DFT results

Within HSE06 + spin-orbit coupling, holes in PbO2 (C2/m) is found to have a Seebeck coefficient α for a doping density of 1e+18/cm³ at 600 K of 724 μV K⁻¹, a Seebeck coefficient α for a doping density of 1e+19/cm³ at 600 K of 609 μV K⁻¹, a Seebeck coefficient α for a doping density of 1e+20/cm³ at 600 K of 412 μV K⁻¹ and a Seebeck coefficient α for a doping density of 1e+21/cm³ at 600 K of 222 μV K⁻¹.

Cs2PdPo2 (Immm) was studied in r²SCAN shifted to the HSE06 gap + spin-orbit coupling, where its direct absorption coefficient at 589 nm equals 32 per μm.

Within r²SCAN + spin-orbit coupling, Heusler CrFe2Ga (Fm-3m, no. 225) is found to have a magnetocrystalline anisotropy constant of 0.22 MJ/m³ and a magnetic anisotropy energy (MAE) of 0.022 meV per magnetic atom.

Within HSE06, a P vacancy in Al2Ga3P3S3 (Pmm2, no. 25) (direct coordinates 0.5 0 0.74, Wyckoff symbol 1c) (remark: further charges may be stable) is found to have a (3+/1+) CTL above the VBM of 0.20 eV, a (3+/1+) CTL below the CBM of 2.47 eV, a (1-/3-) CTL above the VBM of 2.32 eV and a (1-/3-) CTL below the CBM of 0.35 eV.

Within HSE06 + spin-orbit coupling, Sr2CaPN (P4/mmm) is found to have a carrier concentration n = p in the undoped material at 600 K of 7e+14 per cm³.

NiPt8V2 (Immm, no. 71) was studied in r²SCAN + spin-orbit coupling, where its V orbital moment for magnetization along the c axis equals 0.013 μ_B, its Ni orbital moment for magnetization along the c axis equals 0.042 μ_B and its Ni orbital magnetic moment (spin quantization axis along b) equals 0.033 μ_B.

Interstitial Ga in Ga2O3 (Pbcn) (in the growth that favours it most) was studied in r²SCAN with HSE06 band edges, where its formation energy with the Fermi level at midgap equals 1.82 eV.

Within r2SCAN, C3Ca3CoN3 (P63/m, no. 176) (absolute temperature 300 K) is found to have a phonon thermal conductivity in the c direction inside one 100 nm grain of 3.1 W/m-K.

AuC2PTa4 (P-6m2, no. 187) was studied in r2SCAN, where its electric field gradient V_zz at Au equals -39.9 ×10²¹ V/m², its electric field gradient asymmetry η at the gold nucleus equals 0.00, its modulus of the gold nuclear quadrupole coupling e²Qq/h equals 528 MHz, its highest ν_NQR(Au) equals 264 MHz and its electric field gradient V_zz at C equals 0.17 ×10²¹ V/m².

Within r²SCAN+rVV10, LaNp2Rb3Te6 (C2/m, no. 12) is found to have a mean Rb Bader volume of 30.0 Å³, a mean La Bader volume of 23.9 Å³, a mean Np Bader volume of 24.3 Å³ and a mean Te Bader volume of 51.6 Å³.

Holes in CsGeTaS5 (P-1) was studied in r²SCAN + spin-orbit coupling (remark: The undoped crystal's own electrons and holes change the coefficient by 10 μV/K or more up to 10¹⁸ per cm³ at 900 K, and the second set's often at heavier doping and lower temperature too. Those values hang on the gap, and on giving electrons and holes the same relaxation time. r2SCAN usually makes a gap too narrow. HSE06 gives these bands a gap of 1.70 eV), where its maximum power factor divided by relaxation time at 900 K equals 24 ×10¹⁰ W/(m K² s).

C20H15AuN2Sn (C2/c, no. 15) was studied in r²SCAN+rVV10, where its electric field gradient V_zz at Au equals -92.1 ×10²¹ V/m² and its electric field gradient asymmetry η at the gold nucleus equals 0.13.